Calculated properties

amorphous InGaZnO4, In atom (bonded to 5 O; 3.82 Å from the defect) at interstitial H (charge -1; as a hydroxyl; nearest metals Zn at 2.2 Å, Ga at 2.4 Å, Ga at 2.6 Å, In at 2.7 Å and Ga at 3.1 Å)
functional: r²SCAN
remark: not checked against measurements; a learned potential made the glass; the structure isn't a minimum in HSE06; metals trap two of the electrons, and in HSE06 such forms are almost never as stable as charge +1; includes a lasting rearrangement of the glass; without the cell's charged background, about 0.2 eV higher per unit of positive charge; with the core hole its sign may differ
In 1s BE shift (initial state only) vs. mean In BE of the defect-free film: 0.03 eV
change in the atom's initial-state In 1s binding energy on introducing the defect: -0.08 eV